## the gas-phase dissociative ionization e⁻ + Fe(CO)4(NCMe) → Fe(CO)4⁺ + MeCN + 2 e⁻, NCMe: acetonitrile
B2GP-PLYP-D3(BJ)//ωB97X-D3(BJ) results
remark: not checked against measurements; the double hybrid and the other functionals disagree; a ground state's spin is unsure
thermochemical threshold energy at 0 K: 9.96 eV

## the gas-phase dissociative electron attachment e⁻ + BH2(NH3) → BH(NH3)⁻ (as loosely held pieces) + H
PBE0-D3(BJ)//ωB97X-D3(BJ) results
remark: not checked against measurements
thermochemical threshold energy at 0 K: 4.44 eV

## the gas-phase dissociative electron attachment e⁻ + Si(tBu)F3 → SiF3⁻ + tBu
PBE0-D3(BJ)//ωB97X-D3(BJ) results
remark: not checked against measurements
thermochemical threshold energy at 0 K: 1.40 eV

## gas-phase ion-pair formation e⁻ + SbCl2(NMe2) → SbCl(NMe2)⁺ + Cl⁻ + e⁻
r2SCAN-D4//ωB97X-D3(BJ) results
remark: not checked against measurements
thermochemical threshold energy at 0 K: 6.70 eV